DFT results

| Formula | Space group | Theory | Result | measured |
|---|---|---|---|---|
| Y3AlO6 | #36 | r²SCAN | D_calc 4.96 g/cm^3; energy relative to the most stable decomposition products 15 meV/atom; cohesive energy 7.04 eV/atom | - |
| Zn2GeS4 | #121 | r²SCAN | D_calc 3.70 g/cm^3; energy relative to the most stable decomposition products 7 meV/atom; cohesive energy 3.39 eV/atom | - |
| KZn4Sb3O12 | R3 | r²SCAN | D_calc 5.67 g/cm^3; energy relative to the most stable decomposition products -17 meV/atom; cohesive energy 4.07 eV/atom | - |
| La4Al3O10 | #139 | r²SCAN+rVV10 | D_calc 6.73 g/cm^3; energy relative to the most stable decomposition products 41 meV/atom; cohesive energy 6.93 eV/atom; DOS at the Fermi level 0.14 per eV per atom | - |
| CaCu2SiTeSe3 | #8 | r²SCAN | D_calc 4.83 g/cm^3; energy relative to the most stable decomposition products 82 meV/atom; cohesive energy 3.77 eV/atom | - |
| BaSb2O6 | Cmcm | r²SCAN | D_calc 6.55 g/cm^3; energy relative to the most stable decomposition products 42 meV/atom; cohesive energy 4.72 eV/atom | - |
| SnSe2 | #43 | r²SCAN | D_calc 4.25 g/cm^3; energy relative to the most stable decomposition products 41 meV/atom; cohesive energy 3.16 eV/atom | SnSe2 (P-3m1): cohesive energy = 3.03 eV per atom (heats of formation); SnSe2 (trigonal, P-3m1): density = 6.01 g/cm³ |
| GeTeS | #14 | r²SCAN+rVV10 | D_calc 4.46 g/cm^3; energy relative to the most stable decomposition products 11 meV/atom; cohesive energy 3.43 eV/atom | GeTeS (α): density = 5.1 g/cm³ |
| FeCo7 | Fm-3m | r²SCAN | D_calc 8.90 g/cm^3; cohesive energy 4.71 eV/atom; DOS at the Fermi level 0.59 per eV per atom | - |
| YIn2Se4 | #166 | r²SCAN+rVV10 | D_calc 5.16 g/cm^3; energy relative to the most stable decomposition products 112 meV/atom; cohesive energy 4.02 eV/atom; DOS at the Fermi level 0.51 per eV per atom | - |
| rock-salt-derived Mg2NbN3 | #12 | r²SCAN | D_calc 4.88 g/cm^3; energy relative to the most stable decomposition products 17 meV/atom; cohesive energy 5.26 eV/atom | - |
| LiAgCl4 | C2/c | rev-vdW-DF2 | D_calc 3.19 g/cm^3; energy relative to the most stable decomposition products 8 meV/atom | - |
| NaInCl3 | #162 | r²SCAN+rVV10 | D_calc 2.64 g/cm^3; energy relative to the most stable decomposition products 40 meV/atom; cohesive energy 3.14 eV/atom | - |
| Mg3HgTe4 | #215 | r²SCAN+rVV10 | D_calc 4.83 g/cm^3; energy relative to the most stable decomposition products 10 meV/atom; cohesive energy 2.83 eV/atom | - |
| Sc4AlN3 | #194 | r²SCAN | D_calc 3.76 g/cm^3; energy relative to the most stable decomposition products 39 meV/atom; cohesive energy 5.98 eV/atom; DOS at the Fermi level 0.25 per eV per atom | - |
| La2Al4O9 | #55 | r²SCAN | D_calc 4.84 g/cm^3; energy relative to the most stable decomposition products 115 meV/atom; cohesive energy 6.59 eV/atom | - |
| PrCu2Sn2 | #129 | r²SCAN | D_calc 7.97 g/cm^3; energy relative to the most stable decomposition products -20 meV/atom; DOS at the Fermi level 0.32 per eV per atom | - |
| Ta5Ga2C3 | R-3m | r²SCAN | D_calc 13.26 g/cm^3; energy relative to the most stable decomposition products 0 meV/atom; cohesive energy 7.44 eV/atom; DOS at the Fermi level 0.20 per eV per atom | - |
| TaTc | #221 | r²SCAN | D_calc 14.52 g/cm^3; energy relative to the most stable decomposition products -181 meV/atom; cohesive energy 7.69 eV/atom; DOS at the Fermi level 0.21 per eV per atom | - |
| Al2GeSe | I-42d | r²SCAN | D_calc 3.61 g/cm^3; energy relative to the most stable decomposition products 13 meV/atom; cohesive energy 3.84 eV/atom | - |
| Ba3Al3N5 | #2 | r²SCAN | D_calc 5.25 g/cm^3; energy relative to the most stable decomposition products 42 meV/atom; cohesive energy 4.89 eV/atom | - |
| SnF4 | #139 | optB86b-vdW | D_calc 4.83 g/cm^3; energy relative to the most stable decomposition products -449 meV/atom | density = 4.78 g/cm³ (tetragonal) |
| Sc4Co3Ru | #123 | r²SCAN | D_calc 6.03 g/cm^3; energy relative to the most stable decomposition products 4 meV/atom; cohesive energy 4.93 eV/atom; DOS at the Fermi level 0.36 per eV per atom | - |
| AcMg2Cu | #63 | r²SCAN | D_calc 5.61 g/cm^3; energy relative to the most stable decomposition products 1 meV/atom; cohesive energy 2.85 eV/atom; DOS at the Fermi level 0.54 per eV per atom | - |